First-principles data

When Ni2Se3 in Cmcm is calculated with r2SCAN+rVV10, the optical absorption threshold at 10 per micron is 0.862 eV, the optical reflectance for 589 nm light is 43.52 %, the n(589 nm) is 3.583, the 589 nm extinction coefficient is 2.091, the n(193 nm) is 1.623 and the 193 nm extinction coefficient is 1.338.

When La3Cu7Pd2 in R-3m is calculated with DFT-PBEsol, the mean density of states in a window of roughly ±0.4 eV centred on EF is 0.579 states/eV per atom, the shear modulus (VRH average) is 33.51 GPa, the E_Hill is 90.91 GPa, the second-order elastic constant C11 is 156.2 GPa, the second-order elastic constant C12 is 86.22 GPa and the second-order elastic constant C13 is 74.53 GPa.

We ran BLYP on YCoNi3Sn6 in Cm and found that its calculated band-gap energy is 0.00 eV.

We ran DFT-r2SCAN on Rb2KCu3As2 in R-3m and found that its formation enthalpy is -0.36 eV/atom.

When Hf6CN5 in C2/m ([010] axis strained by -2.4%, remaining dimensions unchanged) is calculated with MACE-MPA-0 (machine-learned potential), the total energy per atom referenced to zero strain is 10.75 meV atom⁻¹ and the σ (uniaxial, tension positive) is -12.65 GPa.

When Mg2Pb3SnS6 in P3m1 is calculated with WC, the mean density of states in a window of roughly ±0.4 eV centred on EF is 0.052 states/eV per atom.

When Ge6SnSSe6 in R3m is calculated with r2SCAN+rVV10, the mean atomic volume is 23.2 A^3/atom.

When vanadium(IV) fluoride in P2_1/c ((001)-layered antiferromagnetic order) is calculated with DFT-r2SCAN, the net spin moment is 0.00 μB per atom.

We ran DFT-r2SCAN on Zr3Pd3Al2Ga in Ama2 and found that its mass density is 7.508 g/cm^3, its ⟨dNN⟩ is 2.671 Å, its lattice parameter a is 7.103 Å, its cell parameter along the b axis is 12.46 Å and its c is 7.161 Å.

When GdCoGa2 in Cmmm is calculated with DFT-PBEsol, the formation enthalpy is -0.57 eV/atom.

We ran DFT-r2SCAN on Na2Hg2GeSn in P-6m2 and found that its mean density of states in a window of roughly ±0.2 eV centred on EF is 0.295 states/eV per atom.

We ran PBEsol+DMFT on MnFe2Pt2Pd5 in P4/mmm and found that its maximum dynamically screened moment of a d shell in the paramagnetic state is 3.947 μ_B and its highest instantaneous on-site magnetic moment of the d electrons is 4.039 μ_B.

We ran SevenNet-0 (machine-learned potential) on VGaF3 in Pm-3m (-2% biaxial strain in the (001) plane) and found that its mean atomic volume is 14.6 A^3/atom.

We ran HISS on MoCrGaC in P-3m1 and found that its calculated band-gap energy is 0.00 eV.

We ran PET-OMat-S+D3(BJ) (machine-learned potential) on Mg3Hg3Se5Te in P3m1 and found that its mean atomic volume is 28.6 A^3/atom.

When BaMgAgGa in R3m (+2.4% axial strain in the [0001] direction) is calculated with PET-OMAD-S (machine-learned potential), the mean atomic volume is 28.0 A^3/atom.

When Ag3Cd2AsO6 in C2/m (+1.2% shear strain between [010] and [100]) is calculated with DFT-HSE06, the calculated band-gap energy is 1.37 eV.

We ran vdW-DF-cx on Pt4CuAl3 in P2/m (on the lattice of Ag4CuAl3) and found that its mean density of states in a window of roughly ±0.2 eV centred on EF is 0.332 states/eV per atom.

When HfSi3C4 in Amm2 (Amm2 order) is calculated with DFT-HSE06, the mean atomic volume is 11.6 A^3/atom.

When Ge2SnSiO8 in Pmmm (-2% axial strain in the [001] direction) is calculated with DFT-r2SCAN, the mean atomic volume is 9.5 A^3/atom.

We ran GW (G₀W₀@PBE) on C14H8Se2 in P2_1/c and found that its calculated band-gap energy is 4.19 eV.

When CdMg3O4 in R-3m is calculated with DFT-HSE06 (remark: doubtful), the mh* (harmonic average over directions) is 0.939 m₀.

When Mn2ZnGa in I4/mmm is calculated with DFT-HSE06, the mean density of states in a window of roughly ±0.4 eV centred on EF is 0.409 states/eV per atom and the largest local magnetic moment (spin contribution) is 3.619 μ_B.

We ran DFT-r2SCAN on TiNi4Cd3 in I4/mmm and found that its mean density of states in a window of roughly ±0.2 eV centred on EF is 0.534 states/eV per atom.